Computed values

rMS-RPBEl run on Ag₁₄GaSn in Amm2, neutral vacant silver site (Va_Ag) (site 4 of 7), 32-atom cell, from the pure elements (remark: doubtful: it includes the strain energy of another functional's geometry) finished: E_f = 0.83 eV
DFT-PBEsol run on Y5Hf3N8 in R-3m, neutral Hf interstitial, 32-atom cell, from the pure elements finished: E_f = 10.93 eV